{"formula": "orthorhombic HfNiP", "sg": "Pnma", "xc": "r2SCAN meta-GGA", "net magnetic moment [μB/atom]": 0.00}
{"formula": "trigonal Mg4(CN2)3Cl2", "sg": "P-3m1", "xc": "r2SCAN+rVV10", "net magnetic moment [μB/atom]": 0.00}
{"formula": "rhombohedral YGeAsTe", "sg": "R3m", "xc": "r2SCAN+D4", "net magnetic moment [μB/atom]": 0.00}
{"formula": "Zr4TeSe7", "sg": "P3m1", "xc": "r2SCAN+rVV10", "net magnetic moment [μB/atom]": 0.00}
{"formula": "K2Pt8P", "sg": "Amm2", "xc": "r2SCAN meta-GGA", "net magnetic moment [μB/atom]": 0.00}
{"formula": "Ta6PdBi", "sg": "Cmcm", "xc": "DFT (PBEsol)", "net magnetic moment [μB/atom]": 0.00}
{"formula": "Zn23TiSe24", "sg": "P3m1", "xc": "r2SCAN+rVV10", "remark": "the magnetic order is undecided", "net magnetic moment [μB/atom]": 0.04}
{"formula": "BaNd2S4", "sg": "Pnma", "xc": "r2SCAN+rVV10", "remark": "4f moments left out", "net magnetic moment [μB/atom]": 0.00}